Calculated properties

compound, space group, theory, remark, alloy formation enthalpy from the P4/nmm parent compounds YOCl and YOBr [meV per atom]
Y4O4Br3Cl, "I4mm, no. 107", SevenNet-0 (machine-learned potential), doubtful: the cell and its end members may not have kept one structure, 2.799